Simulation summary

clean GaP(001)-2×4 with mixed dimers, reaction Al(CH3)3(g) → Al(CH3)2* + CH3* (dissociative adsorption; Al(CH3)2 goes to the P atom and CH3 to the Ga atom) at the two atoms of one dimer (bare Ga and bare P), 2.36 nm² cell
functional: RPBE//r²SCAN+rVV10
remark: not checked against measurements
adsorption energy before reaction (negative if bound): -0.54 eV
energy of reaction, from isolated reactants to product: -0.59 eV

the gas-phase dissociation Ti(OMe)4(SMe2) → Ti(OMe)4 + Me2S
functional: PBE0-D3(BJ)//ωB97X-D3(BJ)
remark: not checked against measurements
dissociation energy at 0 K: 0.31 eV

protonolysis reaction ScBr2Cl(g) + HCl(g) → ScBrCl2(g) + HBr(g)
functional: PBE0-D3(BJ)//ωB97X-D3(BJ)
remark: the same calculation in ωB97M-V missed its lab check on transition metals' reaction enthalpies
ΔH of reaction at 298 K: 1.7 kJ mol⁻¹

w-AlN, nearest-neighbor C_N–B_Al pair, defect charge 0, electron spin 1/2, point symmetry ~C1
functional: HSE06 hybrid DFT
sum of Al atomic spin populations: 0.15 electrons
sum of B atomic spin populations: -0.01 electrons
sum of C atomic spin populations: 0.62 electrons
sum of N atomic spin populations: 0.24 electrons

clean (-111) facet of m-HfO2, band of the Hf-F stretch of F bonded to Hf and Mo (mixed with the Mo-F stretch of F bonded to Hf and Mo; the 2nd highest in wavenumber of 3 such; one mode per cell) at the reacting site after the step MoF6 → MoF5* + F*, 1.3 nm² surface cell
functional: GGA-PBEsol
remark: not checked against measurements; other bonds also changed, which the equation doesn't show; the product may have lower forms
surface-normal component of the infrared intensity per cell: 10 km/mol

tetragonal GeO2, Sn_i, minimum-energy geometry along the jump path
functional: r2SCAN meta-GGA
remark: not checked against measurements
relaxation volume (charge state +4, electron reservoir at the VBM): 31.2 Å^3
charge-state +4 relaxation volume, Fermi level pinned to the conduction band edge: 64.2 Å^3

α-cristobalite SiO2(101) with a single-silanol surface concentration of 4.9 × 10¹⁴ cm⁻², reaction O-BF2* + H2O → O-BF(OH)* + HF (co-reactant's ligand exchange; following O-H* + BF3 → O-BF2* + HF; the grafted B is bonded to one O of the surface), cell area 1.63 nm²
functional: transition-state theory on HSE06-D3(BJ)//r²SCAN+rVV10 with a ωB97M-V cluster correction
remark: r2SCAN+rVV10 missed its lab check on barriers; the products lie above the transition state
base-10 logarithm of the forward reaction rate (s⁻¹ per vacant site) for the gaseous reactant at 1 Torr and 100 °C: 1.2
base-10 logarithm of the forward reaction rate (s⁻¹ per vacant site) for the gaseous reactant at 1 Torr and 200 °C: 1.0
base-10 logarithm of the forward reaction rate (s⁻¹ per vacant site) for the gaseous reactant at 1 Torr and 300 °C: 0.9
base-10 logarithm of the forward reaction rate (s⁻¹ per vacant site) for the gaseous reactant at 1 Torr and 400 °C: 0.8
log10 k for the surface reaction of the adsorbed reactant (k in s⁻¹, 100 °C): 2.1
log10 k for the surface reaction of the adsorbed reactant (k in s⁻¹, 200 °C): 4.3

the gas-phase insertion Ti(N(CH3)2)2Cl2 + SiF2 → Ti(N(CH3)2)2(SiClF2)Cl
functional: ωB97X-D3(BJ)
product Ti-Cl distance for the bond that was broken: 3.69 angstrom
product Mayer bond order for the broken titanium–chlorine bond: 0.05
r_Ti–Si (new bond, product geometry): 2.50 angstrom
MBO of the newly formed Ti–Si bond in the product: 0.90
r_Si–Cl (new bond, product geometry): 2.08 angstrom
MBO of the newly formed Si–Cl bond in the product: 1.08

Cd-doped AlAs (F-43m, 6.8×10²⁰ cm⁻³, 3.12% of Al sites substituted), periodic dopants in charge state q = 0, undoped lattice parameters from r2SCAN, w/o SOC
functional: TASK on r²SCAN geometries
remark: the same calculation in HSE06 missed its lab check; the mass is rough, as the band is strongly mixed
m*_opt (holes): 0.582 m_0
unscreened plasma frequency: 1.27 eV

bare molybdenum (110) substrate, band of the Si-Cl stretch of Cl bonded to Si (mixed with the Mo-Si stretch of Si bonded to three Cl and Mo; one mode per cell) at the reacting site after the step SiCl4 → SiCl3* + Cl*, 1.1 nm² surface cell
functional: GGA-PBEsol
remark: such values missed their lab check in r2SCAN+rVV10; the product may have lower forms
harmonic vibrational frequency: 540 cm^-1

subsurface F interstitial at the Si-terminated NiSi2(111) surface, least tightly bound of 3 adsorbed F per cell (5.9 per nm²), incorporated at its most favorable site 2.58 to 5.16 Å into the slab, with the others kept on the surface
functional: r²SCAN+rVV10 on rescaled rev-vdW-DF2 geometries
remark: the same calculation in rev-vdW-DF2 missed its lab check on pure metals
ΔE vs. F(ads): 3.82 eV

AlN (P63mc) at a doping level of 3.0×10²¹ cm⁻³ (6.25% substitution of N by S), neutral impurities periodically arranged on sites of 3m symmetry, cell dimensions from r2SCAN for the undoped crystal
functional: r2SCAN meta-GGA
remark: not checked against measurements
avg. NN bond length at the S atom: 2.223 angstrom
smallest interatomic separation between S and its nearest neighbors (NN): 2.218 angstrom
longest S nearest-neighbor bond length: 2.237 angstrom
S displacement from the substitutional site: 0.01 angstrom
spin magnetic moment per dopant atom: 1 μB
mean nearest-neighbour distance at the substitution site in the pristine host: 1.891 angstrom

direct conversion of solid HgI2 into HgI2 vapor, layered solid with P42/nmc symmetry and 2 formula units per primitive unit cell
functional: rev-vdW-DF2
remark: this method missed its lab check on differences between like compounds; probably too high, as the crystal has no thermal expansion or disorder; the volume may be wrong, to judge by measurements
molar entropy of sublimation at T = 298 K and p = 1 bar: 153 J/(mol K)

dissociation of adsorbed CH3OH to adsorbed CH3 and OH on the Ru(10-15) surface with CO preadsorbed at a coverage of 8.9 nm⁻², supercell area of 1.35 nm²
functional: rev-vdW-DF2
remark: the layer rearranges into a higher form than its reference, and a lower one may exist; the search may have missed a lower arrangement of the layer
length of the breaking C-O bond in the transition state: 2.09 angstrom
modulus of the imaginary harmonic frequency of the transition structure on a rigid slab: 500 cm^-1
total net Bader charge of the adsorbed species in the TS geometry: -0.03 e
ZPE correction to the forward barrier: -0.14 eV

Sc1 Si1 (No. 63), nearest-neighbor V_Sc–C_i pair
functional: PBEsol + defect scattering theory
remark: not checked against measurements; only metastable, as the same atoms are lower as a pair; another form has nearly the same energy
isotropic average of the dilute-limit defect resistivity per at.%: 70.4 μΩ cm per at.%

wurtzite GaN (No. 186), nearest-neighbor B_Ga–As_N pair, charge +4, C1 symmetry, local vibrational mode: the highest of 5 found about its light atoms, an asymmetric N-B-N stretch
functional: RPBE at r²SCAN's lattice
remark: further local modes may be missing
harmonic frequency: 1173 cm^-1

surface reaction Ta(CH3OH)(CH3O)4(NH2)* → Ta(CH3O)4(NH2)* + CH3OH* on the N termination of ε-phase TaN(10-11)
functional: harmonic transition-state theory on RPBE//rev-vdW-DF2
remark: a bond is so stretched that an adsorbate may be little more than its pieces
log10 of the reverse rate constant in s⁻¹ at 300 °C, per site at unit coverages: -0.7

reaction Zr(cyclo[CCHCHCHCH])(Cp)* → Zr(Cp)* + cyclo[CCHCHCHCH]* on Al-terminated D023-ZrAl3(110)
functional: harmonic transition-state theory on r²SCAN+rVV10//rev-vdW-DF2
remark: the same calculation in rev-vdW-DF2 missed its lab check on barriers; an adsorbate's ring lies on the surface, and has nearly left its metal
log10 kf(200 °C) in s⁻¹: 2.8
log10 kf(300 °C) in s⁻¹: 4.6
log10 kf(400 °C) in s⁻¹: 5.9

Co(acac)3 adsorbed on Si-terminated CoSi2(111) precovered with 2.0 acac per nm², 1.49 nm² cell, acac: acetylacetonate
functional: r²SCAN+rVV10//rev-vdW-DF2
remark: the same calculation in rev-vdW-DF2 missed its lab check on clean surfaces; it binds differently on the clean surface
shift in adsorption energy vs. the clean surface (positive if weaker): 0.27 eV

amorphous InGaZnO_x (In/Ga/Zn molar ratio 2/3/1), H atom (neighbours Ga at 1.57 Å (which has 3 O); nearest O at 2.49 and 2.64 Å) at an O vacancy with one H 6.0 Å away (charge 0; as H on metal; the missing O was bonded to 1 In and 2 Ga; the metals nearest to the vacant site are In at 2.0 Å, Zn at 2.2 Å, Ga at 2.5 Å, Ga at 3.0 Å and In at 3.1 Å)
functional: HSE06 on r²SCAN geometries
remark: a learned potential made the glass; this form is never the stable one in HSE06
local s spin magnetization inside the PAW sphere: 0.001 electrons

the reaction Si3H8* → SiH3SiH2SiH2* + H* on Co/Si-terminated CoSi(100) precovered with 1.9 (EtCp) per nm², 1.56 nm² cell
functional: RPBE//rev-vdW-DF2
remark: not checked against measurements; it may split as it lands
energy of reaction with all species adsorbed separately: -0.52 eV

aqueous Ge-O scission with HF as the etching species (Ge(OH)-OGeOH cluster for GeO), plus 3 explicit H2O, etchant conc. 1 M, proceeding associatively on a path other than the lowest found
functional: ωB97M-V/C-PCM//B3LYP-D4
remark: this method missed its lab check; rough, as a constrained structure stands in for a saddle
Δ‡G at 25 °C (greatest increase from the reactants or any preceding local minimum): 36.4 kJ mol⁻¹

non-crystalline HfO2 confined between the (001) faces of two TiN electrodes, O atom (bonded to 3 Hf at 2.04 to 2.28 Å; 3.4 Å from the defect's centre; 5.2 Å into the amorphous HfO2 from the electrode's outer plane) at N on O's site (2.4 Å into the amorphous HfO2 from the electrode's outer plane) in a stack
functional: LAK ΔSCF on r²SCAN geometries
remark: atoms' shifts narrowly missed their lab check; one small model of the interface; the stack has a lower, rebuilt form; includes a wider rearrangement of the stack; the shift's zero is unsure by a few tenths of an eV
O 1s core-level shift relative to the mean binding energy 3 to 5.5 Å from the metal in defect-free amorphous HfO2: -0.11 eV

amorphous In2O3, In atom (bonded to 5 O; to 6 O without the defect; 2.42 Å from the defect) at an O vacancy (charge +2; the missing O was bonded to 3 In; nearest metals In at 2.2 Å, In at 2.4 Å, In at 2.6 Å, In at 3.0 Å and In at 3.4 Å)
functional: HSE06 on r²SCAN geometries
remark: such values missed their lab check, which had only other elements; a learned potential made the glass
indium-115 quadrupolar coupling C_Q: 241 MHz

an extra Ir atom in amorphous Sc2O3, charge -1, Fermi level at mid-gap, mean over cells' lowest sites
functional: r2SCAN meta-GGA
remark: not checked against measurements; a learned potential made the glass
E_sol (ref. bulk Ir): 3.90 eV
solution energy relative to an isolated Ir atom: -3.20 eV

N3≡Ga• dangling bond near the HfO2/GaN(0001) interface, 0.7 Å into the GaN from interface 1, the Ga face, (0001), of GaN against HfO2, total charge 0, reaction: Ga• + HF → Ga-F + H
functional: RPBE
remark: one path at one site in one model; the released atom ends up bonded, not free; not checked against measurements
forward activation energy: 0.78 eV

InAlP2 (P-4m2) with C on 12.5% of the In sites (1.4×10²¹ cm⁻³), ordered alloy, periodic array of neutral dopants, at the undoped r2SCAN lattice, site symmetry m, no spin-orbit coupling
functional: TASK on r²SCAN geometries
remark: not checked against measurements; another form is close in energy, and other methods may prefer it; the valence band edge is ill-defined
theoretical mean energy of the third-lowest minority-spin impurity band in the gap (above the valence band edge): 2.46 eV
theoretical bottom of the third-lowest minority-spin impurity band in the gap (above the valence band edge): 2.10 eV
theoretical top of the third-lowest minority-spin impurity band in the gap (above the valence band edge): 2.69 eV
filling of the third-lowest minority-spin impurity band in the gap: 0.0 %
share on C of the third-lowest minority-spin impurity band in the gap: 15 %
share on C's neighbors of the third-lowest minority-spin impurity band in the gap: 29 %

Al1 In1 P2 (No. 115), vanadium substitutional on In
functional: HSE06 hybrid DFT
remark: this method missed its lab check
highest stable charge q: 0.00 e
lower end of the stable charge-state range: -1 e

Al3 Nb1 (No. 139), Mg_Nb
functional: optB86b-vdW on r²SCAN geometries
remark: not checked against measurements
defect formation energy of dissolved Mg, chemical potentials fixed by bulk Mg and bulk Nb: 2.56 eV

H at an interstitial site in a-SnO2, model 5 (156 atoms/cell)
functional: r²SCAN + transition-state theory
remark: a learned potential made the glass; the activation energy is too high, to judge by measurements on In-Ga-Zn oxides
activation energy for defect diffusion (charge +1, 100–400 °C): 0.95 eV
log10 of the Arrhenius prefactor of the diffusivity in cm²/s for charge +1 between 100 and 400 °C: -2.0

a-InGaZnO4 (low density, 5.24 g/cc), In atom (bonded to 4 O; 3.83 Å from the defect) at an O vacancy with one H 2.8 Å away (charge -1; as H on metal; the missing O was bonded to 2 Ga and 2 Zn; the metals nearest to the vacant site are Ga at 1.5 Å, Ga at 1.6 Å, Zn at 2.5 Å, Zn at 2.8 Å and Ga at 3.6 Å)
functional: HSE06 on r²SCAN geometries
remark: such values missed their lab check, which had only other elements; a learned potential made the glass; metals trap two of the electrons, and in HSE06 such forms are almost never as stable as charge +1
indium-115 quadrupolar coupling C_Q: -473 MHz

reaction Rh(cod)(Cp)* → Rh(cod)* + (Cp)* on Rh(111) precovered with 7.6 CO per nm², 1.57 nm² cell, cod: 1,5-cyclooctadiene
functional: rev-vdW-DF2
remark: this method missed its lab check on clean surfaces' barriers; the path may rise further; only an estimate, as no saddle converged
ETS − EIS, with the adsorbed reactant as initial state: 0.43 eV